F-transfer step from adsorbed BF2 to the Mo(110) surface, BF2* → BF* + F* / rev-vdW-DF2 (remark: this method missed its lab check) / activation barrier from the adsorbed reactant 0.28 eV
amorphous SiO2 with 4.1 OH per nm², reaction O-[C3H9Si]* + HfCpCl3 → O-Hf(C5H5)Cl2* + [C3H9Si]Cl (HfCpCl3 = trichloro(cyclopentadienyl)hafnium) at a full inhibitor layer of (dimethylamino)trimethylsilane (bound by SiMe3(NMe2) + H* → SiC3H9* + C2H7N; 2.8 per nm²), less one molecule per cell,, 1.45 nm² cell / r²SCAN+rVV10 (remark: one patch of a glass that a learned potential made; the slab has a lower form) / Bader charge of the reacting O atom at the transition state -1.56 e / Bader charge of the reacting Si atom at the transition state 2.85 e / Bader charge of the reacting Hf atom at the transition state 2.42 e / Bader charge of the reacting Cl atom at the transition state -0.68 e